First-principles data

According to HSE06-D3(BJ)//r²SCAN+rVV10, the reaction O-GeF3* + H2O → O-GeF2(OH)* + HF (co-reactant's ligand exchange; following O-H* + GeF4 → O-GeF3* + HF; the grafted Ge is bonded to one O of the surface) on low-cristobalite SiO2(101) carrying 4.9 single (Q³) SiOH groups per 100 Å² (1.63 nm² surface cell) (remark: r2SCAN+rVV10 missed its lab check on barriers; a higher saddle may lie on the way) has an energy barrier relative to the adsorbed reactants of 0.40 eV, an E(TS) − E(separated reactants) of -0.28 eV, a reverse barrier from the adsorbed products of 0.44 eV and an effective activation barrier E_eff (maximum height of any state above any preceding state, desorption included) of 0.65 eV.